- lone In ad-atom directly on RuAl(110), with no layer in between: rev-vdW-DF2 shortest adatom–Ru bond length at the saddle point of the hop with the lowest activation energy 2.58 Å, adatom height at the transition state of the easiest hop, relative to the clean surface's outermost atom 2.57 Å, Bader charge in the transition state (TS) of the easiest hop 0.38 e, absolute Hirshfeld spin moment of the adatom at the saddle point of the easiest hop 0.00 μB